DFT results

Formula	Space group	System	Theory	Remark	Result
AlSeO4F	#2	neutral Al antisite on the Se site, 28-atom cell, from the pure elements	r2SCAN+D3(BJ)	-	defect formation energy -0.36 eV
Cu2ZnHg3B2Se8	C2	-	HSE06 hybrid DFT	doubtful: it includes the strain energy of another functional's geometry	energy of mixing from CuHg2BSe4 and CuZn2BSe4 in the I-4 structure -2.455 meV/atom